{"compound": "Ca2AgAlS4", "space_group": "I-42m", "method": "r2SCAN+D3(BJ)", "reciprocal of the direction-averaged inverse hole effective mass [mₑ]": 1.819, "maximum phonon frequency at Γ (simulation cell) [cm⁻¹]": 423.0}
{"compound": "GaVO4", "space_group": "I-4", "method": "r²SCAN", "remark": "doubtful: two programs disagree under PBEsol", "reciprocal of the direction-averaged inverse hole effective mass [mₑ]": 5.197}
{"compound": "InAsO4", "space_group": "I41/a", "method": "r2SCAN+rVV10", "remark": "doubtful", "reciprocal of the direction-averaged inverse hole effective mass [mₑ]": 2.816}
{"compound": "BaSrAuAs", "space_group": "F-43m", "method": "TM", "reciprocal of the direction-averaged inverse hole effective mass [mₑ]": 0.218}
{"compound": "Zn3MoO6", "space_group": "R-3", "method": "r2SCAN+rVV10", "reciprocal of the direction-averaged inverse hole effective mass [mₑ]": 2.542}
{"compound": "Mg3Zn2Se5", "space_group": "I-4m2", "method": "vdW-DF-cx", "reciprocal of the direction-averaged inverse hole effective mass [mₑ]": 0.468}
{"compound": "In6P5As", "space_group": "Pmm2", "method": "r²SCAN", "reciprocal of the direction-averaged inverse hole effective mass [mₑ]": 0.158}
{"compound": "CaGa2SiPN3", "space_group": "Cm", "method": "GGA-PBEsol", "remark": "doubtful", "reciprocal of the direction-averaged inverse hole effective mass [mₑ]": 1.402}
{"compound": "TlSnGaF6", "space_group": "P3", "method": "TASK", "remark": "doubtful", "reciprocal of the direction-averaged inverse hole effective mass [mₑ]": 3.732}
{"compound": "Li2GaAlSe2S2", "space_group": "C2", "method": "r²SCAN", "remark": "doubtful", "reciprocal of the direction-averaged inverse hole effective mass [mₑ]": 1.246}
{"compound": "RbMgSb", "space_group": "P4/nmm", "method": "GGA-PBEsol", "reciprocal of the direction-averaged inverse hole effective mass [mₑ]": 0.478, "Hill shear modulus [GPa]": 13.92, "modulus of elasticity (Hill average) [GPa]": 34.58, "elastic tensor component C11 [GPa]": 52.36, "elastic tensor component C12 [GPa]": 7.73}
{"compound": "Fr2Ga2P2O", "space_group": "C2/m", "method": "r2SCAN+D3(BJ)", "reciprocal of the direction-averaged inverse hole effective mass [mₑ]": 1.871}
{"compound": "Ca2SbF", "space_group": "Pmmn", "method": "GGA-PBEsol", "reciprocal of the direction-averaged inverse hole effective mass [mₑ]": 0.262, "Hill shear modulus [GPa]": 25.16, "modulus of elasticity (Hill average) [GPa]": 64.02, "VRH Poisson's ratio": 0.272, "longitudinal sound speed in the polycrystalline material [km s⁻¹]": 4.654}
{"compound": "ordered GaP0.2As0.8", "space_group": "I-4", "method": "r2SCAN+SOC", "reciprocal of the direction-averaged inverse hole effective mass [mₑ]": 0.136}
{"compound": "RbMgSbI6", "space_group": "P312", "method": "GGA-PBEsol", "remark": "doubtful", "reciprocal of the direction-averaged inverse hole effective mass [mₑ]": 3.271}
{"compound": "SrMgNH", "space_group": "R3m", "method": "r2SCAN-L", "remark": "doubtful", "reciprocal of the direction-averaged inverse hole effective mass [mₑ]": 1.761}
{"compound": "Ba3GeO5", "space_group": "P-43m", "method": "mBEEF", "remark": "doubtful", "reciprocal of the direction-averaged inverse hole effective mass [mₑ]": 1.156}
{"compound": "Gd3GaO6", "space_group": "Cm", "method": "GGA-PBEsol", "remark": "doubtful", "reciprocal of the direction-averaged inverse hole effective mass [mₑ]": 1.524}
{"compound": "Cs2Al2N2S", "space_group": "C2/m", "method": "r²SCAN", "remark": "doubtful", "reciprocal of the direction-averaged inverse hole effective mass [mₑ]": 0.978}
{"compound": "SnPb4S2Se3", "space_group": "Imm2", "method": "r²SCAN", "remark": "doubtful", "reciprocal of the direction-averaged inverse hole effective mass [mₑ]": 0.115}
{"compound": "Rb2CaClI3", "space_group": "Immm", "method": "r²SCAN", "remark": "doubtful", "reciprocal of the direction-averaged inverse hole effective mass [mₑ]": 1.565}
{"compound": "Na6OSe2", "space_group": "P-3m1", "method": "GGA-PBEsol", "reciprocal of the direction-averaged inverse hole effective mass [mₑ]": 0.601, "Hill shear modulus [GPa]": 19.62, "modulus of elasticity (Hill average) [GPa]": 48.49, "elastic tensor component C11 [GPa]": 55.38, "elastic tensor component C12 [GPa]": 15.45}
{"compound": "BaZnPt2O6", "space_group": "Amm2", "method": "LDA", "reciprocal of the direction-averaged inverse hole effective mass [mₑ]": 3.200}
{"compound": "Pb2MgSSe2", "space_group": "Imm2", "method": "GGA-PBEsol", "reciprocal of the direction-averaged inverse hole effective mass [mₑ]": 0.205}